Simulation summary

At the transition-state theory on HSE06-D3(BJ)//r2SCAN+rVV10 with a CCSD(T) cluster correction level, the reaction O-SiH3* + glycol → O-SiH2(OCH2CH2OH)* + H2 (co-reactant's ligand exchange; following O-H* + SiH3(NiPr2) → O-SiH3* + HNiPr2; the grafted Si is bonded to one O of the surface) on (101) surface of α-cristobalite SiO<sub>2</sub> with 4.9 Q³ silanols per nm² (slab area 1.63 nm² per cell) (remark: r2SCAN+rVV10 missed its lab check on barriers; a higher saddle may lie on the way) shows a base-10 logarithm of the forward reaction rate (s⁻¹ per vacant site) for the gaseous reactant at 1 Torr and 100 °C of -10.5, a base-10 logarithm of the forward reaction rate (s⁻¹ per vacant site) for the gaseous reactant at 1 Torr and 200 °C of -8.6, a base-10 logarithm of the forward reaction rate (s⁻¹ per vacant site) for the gaseous reactant at 1 Torr and 300 °C of -7.4, a base-10 logarithm of the forward reaction rate (s⁻¹ per vacant site) for the gaseous reactant at 1 Torr and 400 °C of -6.5, a log10(k<sub>f</sub>/s⁻¹) at 100 °C starting from the adsorbed pre-reaction complex of -9.2 and a log10(k<sub>f</sub>/s⁻¹) at 200 °C starting from the adsorbed pre-reaction complex of -4.7. At the r2SCAN+rVV10 level, the reaction Si2H6(g) → SiH3* + SiH3* (dissociative adsorption) at the two atoms of one dimer (bare As and bare As) on clean InAs(001)-β2(2×4) (the dimer is a top one, 2.96 nm² cell) shows a ZPE shift of the forward reaction barrier, from the adsorbed state of -0.03 eV, a ZPE correction to the transition state energy, referenced to the separated reactants of -0.01 eV, a ZPE(adsorbed state before reaction) − ZPE(separated reactants) of 0.02 eV and a ΔE<sub>ZPE</sub> of the product state, referenced to the separated reactants of 0.03 eV.